Simulation summary

| crystal | symmetry | system | theory | result | measured |
|---|---|---|---|---|---|
| LaHg2 | P6/mmm, #191 | - | isotropic Eliashberg theory in PBEsol | superconducting transition temperature from isotropic Eliashberg theory 2.1 K | - |
| Ba2RhCu | P63/mmc, #194 | - | isotropic Eliashberg theory in r²SCAN | superconducting transition temperature from isotropic Eliashberg theory 0.0 K | - |
| CuGePSe | R3m | - | isotropic Eliashberg theory in r²SCAN | superconducting transition temperature from isotropic Eliashberg theory 0.0 K | - |
| Zr2Mo2C3 | C2/m, #12 | spin-orbit: if heavy | isotropic Eliashberg theory in r²SCAN | superconducting transition temperature from isotropic Eliashberg theory 1.9 K | - |
| D011 NiAl3 | - | - | isotropic Eliashberg theory in r²SCAN | superconducting transition temperature from isotropic Eliashberg theory 0.0 K | - |
| ZrNb3C4 | R-3m, #166 | - | isotropic Eliashberg theory in PBEsol | superconducting transition temperature from isotropic Eliashberg theory 9.2 K | - |
| Sc3Te2Se2 | C2/m | spin-orbit: if heavy | Eliashberg theory (on r²SCAN's linear response, with PBEsol's spin-orbit correction) | superconducting transition temperature from isotropic Eliashberg theory 0.0 K; anisotropic Eliashberg Tc (r2SCAN, with any spin-orbit correction) 0.0 K; total EPC strength 0.25; α²F-weighted log-average phonon energy from r2SCAN, including any correction for SOC 18.2 meV; γ (r2SCAN, with SOC correction if any) 9.66 mJ/(mol K²); λ⟨ω²⟩ (r2SCAN, with any SOC correction) 109 meV² | - |
| Rh3In2S2 | R-3m | - | isotropic Eliashberg theory in PBEsol | superconducting transition temperature from isotropic Eliashberg theory 0.6 K | - |
| BaLa4Ag5 | P4/mmm, #123 | - | isotropic Eliashberg theory in r²SCAN | superconducting transition temperature from isotropic Eliashberg theory 1.3 K | - |
| Ga3Se4 | Fd-3m, #227 | - | isotropic Eliashberg theory in r²SCAN | superconducting transition temperature from isotropic Eliashberg theory 1.6 K | - |
| ErNiRu | Imma | - | isotropic Eliashberg theory in r²SCAN | superconducting transition temperature from isotropic Eliashberg theory 0.6 K | - |
| Ru4Rh5 | R-3m, #166 | spin-orbit: if heavy | isotropic Eliashberg theory in r²SCAN | superconducting transition temperature from isotropic Eliashberg theory 0.9 K | - |
| Al4Se3S2 | C2/m, #12 | - | isotropic Eliashberg theory in r²SCAN | superconducting transition temperature from isotropic Eliashberg theory 0.2 K | - |
| TiVN | P31m | spin-orbit: if heavy | isotropic Eliashberg theory in r²SCAN | superconducting transition temperature from isotropic Eliashberg theory 0.3 K | - |
| In4AsSe3 | I4/mmm, #139 | - | isotropic Eliashberg theory in r²SCAN | superconducting transition temperature from isotropic Eliashberg theory 3.5 K | - |
| Bi3Te4 | R-3m, #166 | - | isotropic Eliashberg theory in PBEsol | superconducting transition temperature from isotropic Eliashberg theory 1.5 K | - |
| Sc2Ni3Be | P63/mmc, #194 | - | isotropic Eliashberg theory in r²SCAN | superconducting transition temperature from isotropic Eliashberg theory 0.0 K | - |
| ScHfN2 | R-3m, #166 | - | isotropic Eliashberg theory in PBEsol | superconducting transition temperature from isotropic Eliashberg theory 0.8 K | - |
| MgPd2In3 | Cmcm, #63 | - | isotropic Eliashberg theory in r²SCAN | superconducting transition temperature from isotropic Eliashberg theory 0.0 K | - |
| Ti4BN2 | Cmcm, #63 | - | isotropic Eliashberg theory in r²SCAN | superconducting transition temperature from isotropic Eliashberg theory 0.0 K | - |
| La3RhSe2 | C2/m, #12 | spin-orbit: if heavy | isotropic Eliashberg theory in r²SCAN | superconducting transition temperature from isotropic Eliashberg theory 0.3 K | - |
| Ho2ZnSb4 | P-4m2, #115 | - | isotropic Eliashberg theory in r²SCAN | superconducting transition temperature from isotropic Eliashberg theory 0.2 K | - |
| fcc Zr | - | - | isotropic Eliashberg theory in PBEsol | superconducting transition temperature from isotropic Eliashberg theory 11.8 K | Zr (P63/mmc): superconducting temperature 0.54 K |
| Zr3ON | R-3, #148 | - | isotropic Eliashberg theory in r²SCAN | superconducting transition temperature from isotropic Eliashberg theory 5.5 K | - |
| Zr4SiC3 | P63/mmc, #194 | - | isotropic Eliashberg theory in r²SCAN | superconducting transition temperature from isotropic Eliashberg theory 1.2 K | - |
| Sr2Ag5Ga5 | Pmmm, #47 | - | isotropic Eliashberg theory in PBEsol | superconducting transition temperature from isotropic Eliashberg theory 1.8 K | - |
| Ti5O | C2/c, #15 | - | isotropic Eliashberg theory in r²SCAN | superconducting transition temperature from isotropic Eliashberg theory 0.8 K | - |
| InTi3N2 | P63/mmc | - | isotropic Eliashberg theory in r²SCAN | superconducting transition temperature from isotropic Eliashberg theory 7.5 K | - |
| LaNbSi3 | P63/mmc, #194 | - | isotropic Eliashberg theory in PBEsol | superconducting transition temperature from isotropic Eliashberg theory 2.8 K | - |
| Ti5ON4 | I4/m | spin-orbit: if heavy | isotropic Eliashberg theory in r²SCAN | superconducting transition temperature from isotropic Eliashberg theory 10.6 K | - |
| ScHf5N6 | C2/m, #12 | - | isotropic Eliashberg theory in r²SCAN | superconducting transition temperature from isotropic Eliashberg theory 7.1 K | - |
| Al8BC5 | Cm, #8 | - | isotropic Eliashberg theory in r²SCAN | superconducting transition temperature from isotropic Eliashberg theory 0.0 K | - |